compound; case; method; remark; ⁶⁷Zn C_Q [MHz]
amorphous Ga-Zn-O with Ga:Zn = 1:5; "Zn atom (bonded to 4 O; 3.52 Å from the defect) at an O vacancy holding one H (charge +1; as H on metal; the missing O was bonded to 1 Ga and 2 Zn; nearest metals Zn at 1.7 Å, Zn at 1.8 Å, Ga at 2.9 Å, Zn at 3.0 Å and Zn at 3.5 Å)"; LAK on r2SCAN geometries; "such values missed their lab check; a learned potential made the glass; the sign means little, as η is near 1"; -17.3